HSE06 gives interstitial O near the interface of amorphous ZrO2 on amorphous Al2O3 (5.5 Å into the amorphous Al2O3 from interface 1, bonded to 2 Al + 1 O at charge 0, bonded to 4 Al at charge -2) (remark: one site in one model; shallow levels aren't counted; includes a wider rearrangement of the stack) a stable charge with the Fermi level at the VBM of amorphous ZrO2 of 0.00 e and a stable charge with the Fermi level at the CBM of amorphous ZrO2 of -2 e.